We ran PBE on Sn$_{3}$HfF$_{10}$ (tin hafnium fluoride) [Pmmm, #47] (under an applied pressure of 9 GPa) (remark: doubtful) and found that its hole mass (harmonic mean over directions) is 2.042 m_e. When AlIn3O6 [R-3] (R3 order with 12% unlike pairs) is calculated with PBE (remark: doubtful), the hole mass (harmonic mean over directions) is 1.459 m_e. We ran PBEsol on Sc$_{2}$AlInN$_{4}$ (scandium aluminum indium nitride) [Pmm2, #25] ((001) in-plane biaxial strain of -0.8%) and found that its hole mass (harmonic mean over directions) is 0.587 m_e, its energy relative to the unstrained cell is 2.153 meV/atom and its mean in-plane stress, positive in tension is -3.774 GPa. When In$_{2}$GaAlO$_{6}$ (indium gallium aluminum oxide) [Cm, #8] (ε$_{biax}$ = -3.6% in the (100) plane, all other strains zero) is calculated with mBJ, the hole mass (harmonic mean over directions) is 1.829 m_e. We ran PBE+D3 on MgZnCl$_{4}$ (magnesium zinc chloride) [Cmmm, #65] and found that its hole mass (harmonic mean over directions) is 1.470 m_e. We ran GLLB-SC on Sc$_{2}$GaN$_{3}$ (scandium gallium nitride) [C2/m, #12] (-3% [100] uniaxial strain) and found that its hole mass (harmonic mean over directions) is 0.632 m_e. When BaCd$_{2}$P$_{2}$ (barium cadmium phosphide) [P$\bar{3}$m1, #164] (ε$_{biax}$ = +1% in the (11$\bar{2}$0) plane, all other strains zero) is calculated with WC, the hole mass (harmonic mean over directions) is 0.115 m_e. When In$_{2}$AlP$_{2}$As [P3m1, #156] ((0001) in-plane biaxial strain of +3%) is calculated with r²SCAN, the hole mass (harmonic mean over directions) is 0.215 m_e.